tetragonal F8 Np1 Rb2 (I4/mmm) by r²SCAN+U → shortest Np–F bond length 2.12 Å, shortest Rb–F bond length 2.86 Å
triclinic Cr1 Cu1 F6 (P$\bar{1}$) by r²SCAN+U → shortest Cr–F bond length 1.80 Å, shortest Cu–F bond length 1.88 Å
orthorhombic Cu1 Nb6 Ru5 (Immm) by DFT-r2SCAN → shortest Nb–Ru bond length 2.68 Å, shortest Nb–Cu bond length 2.76 Å
rhombohedral Au1 Ga1 Mg4 (R$\bar{3}$m) by DFT-r2SCAN → shortest Mg–Au bond length 2.77 Å, shortest Mg–Ga bond length 2.78 Å
triclinic Mn1 O8 P2 Yb1 (P$\bar{1}$) by r²SCAN+U → shortest P–O bond length 1.52 Å, shortest Mn–O bond length 1.87 Å, shortest Yb–O bond length 2.19 Å
tetragonal In7 Sr2 Zn1 (P$\bar{4}$m2) by DFT-r2SCAN → d$_{NN}$(In–In) 2.79 Å, shortest Zn–In bond length 2.86 Å, shortest Sr–In bond length 3.63 Å
monoclinic I2 S2 Sr3 (C2/m) by r²SCAN+rVV10 → shortest Sr–S bond length 2.93 Å, shortest Sr–I bond length 3.35 Å
rhombohedral Cu2 S1 (R$\bar{3}$m) by DFT-r2SCAN → shortest Cu–S bond length 2.18 Å
Y2IrCuC (P4/mmm) by DFT-r2SCAN → shortest Ir–C bond length 1.91 Å, shortest Y–C bond length 2.48 Å, shortest Y–Cu bond length 3.13 Å
Ca3In3Ga8 (Immm) by DFT-r2SCAN → d$_{NN}$(Ga–Ga) 2.51 Å, shortest In–Ga bond length 2.78 Å, d$_{NN}$(In–In) 3.11 Å, shortest Ca–Ga bond length 3.21 Å
monoclinic Na1 O7 Sc1 V2 (C2) by DFT-r2SCAN → shortest V–O bond length 1.68 Å, shortest Sc–O bond length 2.09 Å, shortest Na–O bond length 2.32 Å
trigonal Hf1 Nb1 Te4 (P$\bar{3}$m1) by r²SCAN+rVV10 → shortest Nb–Te bond length 2.83 Å, shortest Hf–Te bond length 2.86 Å